α-cristobalite SiO2(101) with 4.9 single silanols per nm², C atom (in C10H24MoN3; bonded to N and 3 C; one of 2 alike) of the adsorbed product of the step O-H* + Mo(NtBu)2(NMe2)2 → O-Mo(NtBu)2(NMe2)* + HNMe2, coverage 0.61 per nm²; PBEsol ΔSCF on r2SCAN+rVV10 geometries (remark: not checked against measurements; the product may have lower forms); core-level C 1s binding-energy shift (relative to C bonded to N and 3 C in gaseous Mo(NtBu)2(NMe2)2): 0.21 eV